Calculated properties

Within DFT-r2SCAN, Bi<sub>3</sub>BaO<sub>4</sub>TeI [Pmn2<sub>1</sub>, no. 31] is found to have a mean atomic volume of 23.4 Å³/atom.